DFT results

GGA-PBEsol predicts that the (110) surface of Sn3Te in P4/mmm (6.1 Å film) has a surface formation energy of 0.31 J/m^2.